DFT results

When CuPdS$_{6}$ (P$\bar{1}$, triclinic) is calculated with r²SCAN+rVV10, the average Cu Bader charge is 0.67 e, the average Pd Bader charge is 0.42 e and the average S Bader charge is -0.18 e.

When Zn$_{2}$(BO$_{3}$)(OH)·H$_{2}$O (P1, triclinic) is calculated with r²SCAN+rVV10, the average Zn Bader charge is 1.36 e, the average H Bader charge is 0.62 e, the average B Bader charge is 2.42 e and the average O Bader charge is -1.40 e.

When SrHfO3 (R-3c) is calculated with r²SCAN, the average Sr Bader charge is 1.62 e, the average Hf Bader charge is 2.69 e and the average O Bader charge is -1.44 e.

When CaLa$_{4}$Ir (P2$_{1}$/m, monoclinic) is calculated with r²SCAN, the average Ca Bader charge is 0.76 e, the average La Bader charge is 0.37 e and the average Ir Bader charge is -2.25 e.

When TiMn$_{4}$Sn (F$\bar{4}$3m, cubic) is calculated with r²SCAN, the average Ti Bader charge is 1.25 e, the average Mn Bader charge is -0.22 e and the average Sn Bader charge is -0.37 e.

We ran r²SCAN on Ta3Nb4Mn (P4/mmm) and found that its average Ta Bader charge is -0.10 e, its average Nb Bader charge is 0.18 e and its average Mn Bader charge is -0.42 e.

We ran r²SCAN on Sr$_{2}$MgGa$_{3}$ (Fmmm, orthorhombic) and found that its average Sr Bader charge is 1.32 e, its average Mg Bader charge is 1.12 e and its average Ga Bader charge is -1.25 e.

We ran r²SCAN+rVV10 on C$_{15}$H$_{10}$BF$_{2}$NO (P$\bar{1}$, triclinic) and found that its average C Bader charge is 0.09 e, its average H Bader charge is 0.08 e, its average B Bader charge is 2.45 e, its average O Bader charge is -1.39 e, its average N Bader charge is -1.50 e and its average F Bader charge is -0.86 e.

When Sr$_{7}$CaMnTi$_{7}$O$_{24}$ (R3m, rhombohedral) is calculated with r²SCAN+U, the average Sr Bader charge is 1.63 e, the average Ca Bader charge is 1.65 e, the average Mn Bader charge is 2.03 e, the average Ti Bader charge is 2.38 e and the average O Bader charge is -1.32 e.

We ran r²SCAN on Dy$_{3}$CuSiS$_{7}$ (P6$_{3}$, hexagonal) and found that its average Dy Bader charge is 1.98 e, its average Cu Bader charge is 0.38 e, its average Si Bader charge is 2.71 e and its average S Bader charge is -1.29 e.

When Bi$_{2}$SbSe$_{3}$ (P$\bar{3}$m1, trigonal) is calculated with r²SCAN+rVV10, the average Bi Bader charge is 1.09 e, the average Sb Bader charge is 0.07 e and the average Se Bader charge is -0.75 e.

We ran r²SCAN on IrPd$_{4}$Zn$_{5}$ (P4/mmm, tetragonal) and found that its average Ir Bader charge is -0.73 e, its average Pd Bader charge is -0.46 e and its average Zn Bader charge is 0.51 e.